compound  symmetry  functional  remark  electron effective mass m* [m0]
CsZnSb  P6_3/mmc, hexagonal  HSE06  doubtful  0.36